Within r2SCAN+rVV10, the reaction F* + HfCl4 → Cl* + HfFCl3 at a full inhibitor layer of aniline (bound by aniline → aniline*; 3.3 per nm²) on amorphous HfO2 with 6.7 F per nm² (1.19 nm² cell) (remark: one patch of a glass that a learned potential made; the slab has a lower form) is found to have a TS Hf···F distance, shorter reacting contact of 1.97 Å, a longer of the two reacting Hf-F distances at the TS of 2.96 Å, a TS Cl···Hf distance, shorter reacting contact of 2.52 Å and a longer of the two reacting Cl-Hf distances at the TS of 2.89 Å.